First-principles data

cubic diamond (C), substitutional nickel impurity, defects of charge +2, ignoring scattering from mobile carriers by PBEsol (partly with r2SCAN force constants) + T-matrix and Boltzmann transport (remark: the same calculation in r2SCAN missed its lab check on dopants that give free carriers; from a small supercell, whose images affect the defect strongly) => critical defect density n$_c$ for a 10% loss of lattice thermal conductivity (LTC) at 300 K 1.6e+18 per cm³, critical defect density n$_c$ for a 50% loss of lattice thermal conductivity (LTC) at 300 K 2.5e+19 per cm³
GaAs, substitutional iridium on the gallium site, uncharged by r2SCAN + T-matrix and Boltzmann transport (remark: this method missed its lab check; rough, as its electronic state depends on the k-points; rough, as its distortion may be an artifact of one k-point) => critical defect density n$_c$ for a 10% loss of lattice thermal conductivity (LTC) at 300 K 1.6e+18 per cm³, critical defect density n$_c$ for a 50% loss of lattice thermal conductivity (LTC) at 300 K 4e+19 per cm³